interstitial H near the interface of SiO2 on relaxed Si0.25Ge0.75(001) (1.2 Å into the amorphous SiO2 from interface 2, bonded to 1 Ge at charge +1, bonded to 1 Si at charge -1) was studied in HSE06 (remark: one site in one model; its rebonding leaves an atom further out short of a bond; its depth differs with its charge; this method missed its lab check), where its Et − Ev (+1/-1), Si0.25Ge0.75 equals 0.17 eV, its CTL (+1/-1) depth below the Si0.25Ge0.75 CBM equals 0.66 eV, its (+1/-1) charge transition level above the a-SiO2 VBM equals 4.56 eV and its separation between the amorphous SiO2 conduction-band edge and the +1/-1 trap level, EC − Et equals 2.92 eV.